First-principles data

Calculations on the reaction Sc(CH3)Cp2* + H* → ScCp2* + CH4* on Al/Sc-terminated Al3Sc(111) with rev-vdW-DF2 (remark: the barrier may be far too high, as the path may not begin at the reactant's lowest pose) yield a dTS(Sc-C), breaking bond of 2.41 Å, a r(C···H) of the newly forming bond in the transition structure of 1.66 Å, an imaginary frequency of the transition state (magnitude, rigid slab) of 1107 cm⁻¹, a net Bader charge on the adsorbate in the activated complex of -0.39 e and a ZPE correction to the forward barrier of -0.02 eV.